compound & space group & system & theory & remark & quadrupole coupling eQVzz/h of ⁴⁷Ti [MHz] \\
\hline
rutile TiO₂ & P4₂/mnm & Cu at the Ti position, charge -1, spin 1, about D2h symmetry, nucleus: Ti with 6 O at 1.92 to 2.04 Å, 3.52 Å from the atom with the most spin, mean of 4 alike & PBEsol on HSE06 geometries & not checked against measurements & -13.2 \\